DFT results

tetragonal (P42/nmc) ZrO2 with La on 6.25% of the cation sites and compensating vacancies on 1.56% of the O sites, with the dopants filling adjacent cation planes in turn, normal to the polar phase's c axis (stress-free, Zr30La2O63 cell) was studied in r²SCAN+rVV10, where its mean Born effective charge of La equals 4.25 e, its mean Born effective charge of Zr equals 5.43 e and its mean Born effective charge of O equals -2.72 e.

lanthanum-doped tetragonal Hf<sub>0.5</sub>Zr<sub>0.5</sub>O<sub>2</sub> (space group P42/nmc) with La on 12.5% of its cation sites and compensating vacancies on 3.12% of its O sites (clamped to the polar phase's (111) plane at -2% biaxial strain, in its own lowest orientation, one quasi-random Hf14Zr14La4O62 cell) was studied in r²SCAN+rVV10 (remark: the tetragonal cell is distorted, and is tetragonal only on average), where its mean Born effective charge of La equals 4.23 e, its mean Born effective charge of Hf equals 5.23 e, its mean Born effective charge of Zr equals 5.35 e and its mean Born effective charge of O equals -2.66 e.